Computed values

Compound & Case & Method & Remark & Depth of the bulk conduction band minimum below the mean vacuum level of the two faces [eV] \\
\hline
unsupported 8-cation-layer Hf0.5Zr0.5O2 (111) slab cleaved from the monoclinic P21/c phase & alternating Hf and Zr planes, bare surfaces & one-shot HSE06 on r²SCAN+rVV10 orbitals and geometries & not checked against measurements; the k-mesh can miss a band edge & 2.59 \\
a free-standing (110) film of 8 cation layers cut from polar orthorhombic (Pca21) HfO2 & polar axis c, bare & r²SCAN+rVV10 & not checked against measurements; the k-mesh can miss a band edge & 1.23 \\